First-principles data

According to r2SCAN + spin-orbit coupling, GaMnRuV (space group F-43m, no. 216) has an orbital moment μ_L of Mn with magnetisation parallel to [1 −1 1] of 0.027 μB, an orbital moment μ_L of Ru with magnetisation parallel to [1 −1 1] of 0.014 μB, an orbital moment μ_L of Mn with magnetisation parallel to [110] of 0.020 μB and an orbital moment μ_L of Ru with magnetisation parallel to [110] of 0.010 μB.
At the r²SCAN level, NaCeAu2P2 (space group P-3m1) shows a gold electric field gradient (V_zz) of 51.0 ×10²¹ V/m² and an Au-site field-gradient asymmetry parameter of 0.00.
According to r2SCAN with HSE06 band edges, Nb on Ti's site in SrMg3TiN4 (space group I41/a) has a transition level ε(0/+) measured from the VBM of 3.02 eV and a transition level ε(0/+) measured down from the CBM of 0.58 eV.
According to r2SCAN + spin-orbit coupling, Ag2MnAuCl8 (space group P-1) has an Ag orbital magnetic moment (spin quantization axis along [0.86 0.78 1]) of 0.003 μB, a Mn orbital magnetic moment (spin quantization axis along [0.86 0.78 1]) of -0.008 μB and a Mn orbital magnetic moment (spin quantization axis along [−0.64 1 −0.16]) of 0.004 μB.
At the HSE06 + spin-orbit coupling level, Ca2SrTe3 (space group P-3m1, no. 164) shows an undoped Seebeck coefficient at 900 K of -294 uV/K.
At the r²SCAN level, AlBaCa (space group I4mm, no. 107) shows an aluminum electric field gradient (V_zz) of -1.49 ×10²¹ V/m², an Al-site field-gradient asymmetry parameter of 0.00, a modulus of the aluminum nuclear quadrupole coupling e²Qq/h of 5.28 MHz and a highest-frequency Al NQR line of 1.58 MHz.
At the r2SCAN+rVV10 level, HgSe (space group P63/m) shows a mercury electric field gradient (V_zz) of 49.1 ×10²¹ V/m², a Hg-site field-gradient asymmetry parameter of 0.26, a modulus of the mercury nuclear quadrupole coupling e²Qq/h of 460 MHz and a highest-frequency Hg NQR line of 232 MHz.
At the r²SCAN level, Pd4PtAg3 (space group C2/m) shows a platinum electric field gradient (V_zz) of -3.25 ×10²¹ V/m² and a Pt-site field-gradient asymmetry parameter of 0.97.
At the r²SCAN level, LaSn (space group Cmcm, no. 63) shows a D(E_F) with spin-orbit interaction of 0.58 per eV per atom.
At the r2SCAN+rVV10 level, the 197Au nuclear gamma resonance (NGR) spectrum of AuBaLaS3 (space group Pnma, no. 62) shows a quadrupole splitting (QS) at the Au site of 5.05 mm/s, a gold electric field gradient (V_zz) of 47.4 ×10²¹ V/m² and an Au-site field-gradient asymmetry parameter of 0.15.
At the r²SCAN level, AsCsHgO4 (space group P-1, no. 2) shows a modulus of the mercury nuclear quadrupole coupling e²Qq/h of 420 MHz and a highest-frequency Hg NQR line of 218 MHz.
According to r²SCAN, amorphous Fe71Ta17B12 (remark: a learned potential made the glass; the density missed its lab check) has an elastic modulus (E) of 148.817 GPa, a mean coordination by solid-angle shells of 12.365 and a mean bond length by solid-angle shells of 2.591 Å.
According to r²SCAN, Ag3Ge5P6 (space group I-43m, no. 217) (temp. 300 K) has a 4ph percentage of the scattering rate of heat-carrying modes of 24 and a percentage of lattice thermal conductivity from wave-like tunnelling of 43.
At the r²SCAN level, V5Al8 (space group Fmm2) shows a distance to the convex hull of 44 meV/atom.
At the HSE06 + spin-orbit coupling level, mobile holes (h⁺) in LaO6SbTi (space group P312, no. 149) (remark: The holes are so heavy that they may hop rather than move in bands, which the calculation assumes) shows a thermopower at 300 K for a doping level of 1e+18 cm⁻³ of 800 uV/K, a thermopower at 300 K for a doping level of 1e+19 cm⁻³ of 602 uV/K, a thermopower at 300 K for a doping level of 1e+20 cm⁻³ of 404 uV/K and a thermopower at 300 K for a doping level of 1e+21 cm⁻³ of 210 uV/K.
At the r²SCAN level, MoO7SeZn2 (space group P2_1, no. 4) shows an electron polaron mass of 14 m₀.
At the r2SCAN + spin-orbit coupling level, MnRh4Sn2 (space group R-3m, no. 166) shows a magnetic anisotropy constant K of 0.26 MJ/m³ and an E_MAE of 0.19 meV per magnetic atom.
According to r²SCAN, Ti2AuN (space group P63/mmc) has a gold electric field gradient (V_zz) of -37.0 ×10²¹ V/m² and an Au-site field-gradient asymmetry parameter of 0.00.
According to r2SCAN + spin-orbit coupling, NiPdPtGa (space group F-43m) has a magnetic anisotropy constant K of 0.13 MJ/m³ and an E_MAE of 0.042 meV per magnetic atom.
At the r2SCAN with HSE06 band edges level, O on F's site in SrCuSF (space group P4/nmm) (in the growth that favours it most) shows a formation energy with the Fermi level at midgap of 0.10 eV.
At the r²SCAN level, AuGa2Pd8 (space group C2/m, no. 12) shows a gold electric field gradient (V_zz) of -4.41 ×10²¹ V/m², an Au-site field-gradient asymmetry parameter of 0.69, a modulus of the gold nuclear quadrupole coupling e²Qq/h of 58.4 MHz and a highest-frequency Au NQR line of 31.4 MHz.
According to r²SCAN, Co2Ga2Sn (space group P-3m1, no. 164) (remark: The state that began with all its spins parallel has lost its moments, and lies 4.9 meV per spin above this order in r2SCAN, which is far less than parallel spins do in the model. So its spins don't follow the model, and none of these values can be relied on) has a paramagnetic Curie–Weiss temperature of -9.2 K.
At the r²SCAN level, IrPdSi4Y2 (space group Amm2, no. 38) shows an iridium electric field gradient (V_zz) of -3.39 ×10²¹ V/m², an Ir-site field-gradient asymmetry parameter of 0.32, a modulus of the iridium nuclear quadrupole coupling e²Qq/h of 67.0 MHz and a highest-frequency Ir NQR line of 34.0 MHz.
At the r2SCAN+rVV10 and r2SCAN level, Zn2SnSe4 (space group I-42m) shows a hole polaron effective mass of 0.83 m₀.